Calculations on F3P [P63] (at 1 GPa) with r²SCAN+D3(BJ) (remark: doubtful) yield an electron band mass of 1.92 m_0.